DFT results

An In atom (with a share of the trapped electrons; neighbours O at 2.07, 2.17 and 2.19 Å; nearest metal Ga at 2.66 Å; 1.62 Å from the defect) at an O vacancy (charge 0; the missing O was bonded to 1 In, 1 Ga and 1 Zn; nearest metals In at 1.6 Å, Ga at 1.7 Å, Zn at 2.2 Å, Zn at 3.0 Å and Ga at 3.6 Å) in InGaZnO4 (amorphous) was studied in r2SCAN (remark: not checked against measurements; a learned potential made the glass; with the core hole its sign may differ), where its initial-state chemical shift of the In 1s binding energy from its mean in the defect-free film equals 0.66 eV and its initial-state ΔBE(In 1s) vs. the same atom without the defect equals 0.28 eV.
Within r2SCAN, an In atom (bonded to 5 O; to 6 O without the defect; 2.38 Å from the defect) at an O vacancy holding one H (charge +1; as H on metal; the missing O was bonded to 3 In and 1 Ga; nearest metals Ga at 1.8 Å, In at 2.3 Å, In at 2.4 Å, In at 2.8 Å and In at 3.7 Å) in amorphous In-Ga mixed oxide with a molar In-to-Ga ratio of 3:1 (remark: not checked against measurements; a learned potential made the glass; without the cell's charged background, about 0.2 eV higher per unit of positive charge; with the core hole its sign may differ) is found to have an initial-state chemical shift of the In 1s binding energy from its mean in the defect-free film of 0.35 eV and an initial-state ΔBE(In 1s) vs. the same atom without the defect of 0.29 eV.
Within r2SCAN, an In atom (bonded to 5 O; 2.09 Å from the defect) at an O vacancy (charge +2; the missing O was bonded to 4 In; nearest metals In at 2.1 Å, In at 2.3 Å, In at 2.7 Å, In at 2.9 Å and In at 3.2 Å) in amorphous In-Ga-Zn-O (In:Ga:Zn = 10:1:1) (remark: not checked against measurements; a learned potential made the glass; without the cell's charged background, about 0.2 eV higher per unit of positive charge; with the core hole its sign may differ) is found to have an initial-state chemical shift of the In 1s binding energy from its mean in the defect-free film of 0.30 eV and an initial-state ΔBE(In 1s) vs. the same atom without the defect of 0.44 eV.
An In atom (bonded to 5 O; 3.94 Å from the defect) at interstitial H (charge -1; as a hydroxyl; nearest metals In at 2.6 Å, In at 2.7 Å, In at 2.7 Å, In at 3.2 Å and In at 3.2 Å) in In2O3 (amorphous) was studied in r2SCAN (remark: not checked against measurements; a learned potential made the glass; it may ionize in a larger cell; metals trap two of the electrons, and in HSE06 such forms are almost never as stable as charge +1; includes a lasting rearrangement of the glass; without the cell's charged background, about 0.2 eV higher per unit of positive charge; with the core hole its sign may differ), where its initial-state chemical shift of the In 1s binding energy from its mean in the defect-free film equals 0.03 eV and its initial-state ΔBE(In 1s) vs. the same atom without the defect equals -0.38 eV.
An In atom (bonded to 6 O; 2.72 Å from the defect) at interstitial H (charge +1; as a hydroxyl; nearest metals Zn at 2.5 Å, In at 2.7 Å, Ga at 2.8 Å, Ga at 3.0 Å and In at 3.1 Å) in amorphous In-Ga-Zn-O (In:Ga:Zn = 3:1:2) was studied in r2SCAN (remark: not checked against measurements; a learned potential made the glass; the structure isn't a minimum in HSE06; without the cell's charged background, about 0.2 eV higher per unit of positive charge; with the core hole its sign may differ), where its initial-state chemical shift of the In 1s binding energy from its mean in the defect-free film equals -0.07 eV and its initial-state ΔBE(In 1s) vs. the same atom without the defect equals 0.23 eV.
An In atom (bonded to 6 O; 2.69 Å from the defect) at interstitial H (charge +1; as a hydroxyl; nearest metals In at 2.4 Å, In at 2.6 Å, In at 2.7 Å, Zn at 2.7 Å and In at 3.1 Å) in amorphous In-Ga-Zn oxide (In:Ga:Zn = 4:1:1) was studied in r2SCAN (remark: not checked against measurements; a learned potential made the glass; without the cell's charged background, about 0.2 eV higher per unit of positive charge; with the core hole its sign may differ), where its initial-state chemical shift of the In 1s binding energy from its mean in the defect-free film equals -0.11 eV and its initial-state ΔBE(In 1s) vs. the same atom without the defect equals 0.27 eV.
An In atom (bonded to 6 O; 3.23 Å from the defect) at interstitial H (charge -1; as H on metal; nearest metals In at 1.9 Å, In at 2.0 Å, In at 2.7 Å, Zn at 2.9 Å and In at 3.2 Å) in amorphous In-Ga-Zn-O (In:Ga:Zn = 3:1:1) was studied in r2SCAN (remark: not checked against measurements; a learned potential made the glass; usually not the lowest form at this charge; includes a lasting rearrangement of the glass; without the cell's charged background, about 0.2 eV higher per unit of positive charge; with the core hole its sign may differ), where its initial-state chemical shift of the In 1s binding energy from its mean in the defect-free film equals 0.15 eV and its initial-state ΔBE(In 1s) vs. the same atom without the defect equals 0.12 eV.
Within r2SCAN, an In atom (bonded to 5 O; 3.93 Å from the defect) at an O vacancy holding two H (charge 0; as two H on metals; the missing O was bonded to 3 In and 1 Zn; nearest metals In at 1.9 Å, In at 2.5 Å, In at 2.5 Å, Zn at 2.6 Å and In at 3.6 Å) in amorphous In-Ga-Zn oxide (In:Ga:Zn = 5:1:3) (remark: not checked against measurements; a learned potential made the glass; with the core hole its sign may differ) is found to have an initial-state chemical shift of the In 1s binding energy from its mean in the defect-free film of 0.05 eV and an initial-state ΔBE(In 1s) vs. the same atom without the defect of -0.04 eV.